Computed values

Within r²SCAN+rVV10, TaHPo2 (space group R3m, no. 160) is found to have a DOS effective mass m_d* of the conduction band of 1.6 m0, an electron effective density of states (Nc) at 300 K of 4.9e+19 per cm³, an energy separation to the next conduction band of 0.99 eV, a hole effective mass of 0.70 m0, a density of states effective mass of holes of 3.3 m0 and a N_V (300 K) of 1.5e+20 per cm³.